DFT results

At the PET-OMat, harmonic (on a structure that the potential relaxed and DFT didn't) level, tetragonal Mn₂Pt₅Zn [P4/mmm, #123] shows a minimum optical mode frequency at Γ from a machine-learning force field (MLFF, imaginary modes negative) of 44 1/cm, a ML-potential frequency of the top Gamma-point phonon excluding the LO shift of 245 1/cm, a minimum phonon frequency over cell-doubling q-points with a machine-learned interatomic potential (negative values denote imaginary frequencies) of 24 1/cm, a frequency of the most unstable phonon mode with a machine-learned interatomic potential (negative, or 0 if all modes are stable) of 0 1/cm, a highest phonon frequency from a machine-learned interatomic potential of 264 1/cm and an average phonon frequency from a machine-learning interatomic potential of 134 1/cm. According to a learned potential, harmonic, on a structure that the potential relaxed and DFT didn't, NaVF3 [R3] has a minimum optical mode frequency at Γ from a machine-learning force field (MLFF, imaginary modes negative) of 31 1/cm, a ML-potential frequency of the top Gamma-point phonon excluding the LO shift of 505 1/cm, a minimum phonon frequency over cell-doubling q-points with a machine-learned interatomic potential (negative values denote imaginary frequencies) of -27 1/cm, a frequency of the most unstable phonon mode with a machine-learned interatomic potential (negative, or 0 if all modes are stable) of -27 1/cm and a highest phonon frequency from a machine-learned interatomic potential of 543 1/cm. At the a learned potential, harmonic, on a structure that the potential relaxed and DFT didn't level, rhombohedral Ba₃Ho₂O₆ [R3̄c, #167] shows a minimum optical mode frequency at Γ from a machine-learning force field (MLFF, imaginary modes negative) of 72 1/cm, a ML-potential frequency of the top Gamma-point phonon excluding the LO shift of 571 1/cm, a minimum phonon frequency over cell-doubling q-points with a machine-learned interatomic potential (negative values denote imaginary frequencies) of 48 1/cm, a frequency of the most unstable phonon mode with a machine-learned interatomic potential (negative, or 0 if all modes are stable) of 0 1/cm, a highest phonon frequency from a machine-learned interatomic potential of 581 1/cm and an average phonon frequency from a machine-learning interatomic potential of 231 1/cm. According to a learned potential, harmonic, on a structure that the potential relaxed and DFT didn't, orthorhombic SrMn₂O₄ [Ama2, #40] has a minimum optical mode frequency at Γ from a machine-learning force field (MLFF, imaginary modes negative) of 109 1/cm, a ML-potential frequency of the top Gamma-point phonon excluding the LO shift of 687 1/cm, a minimum phonon frequency over cell-doubling q-points with a machine-learned interatomic potential (negative values denote imaginary frequencies) of 58 1/cm, a frequency of the most unstable phonon mode with a machine-learned interatomic potential (negative, or 0 if all modes are stable) of 0 1/cm, a highest phonon frequency from a machine-learned interatomic potential of 702 1/cm and an average phonon frequency from a machine-learning interatomic potential of 343 1/cm.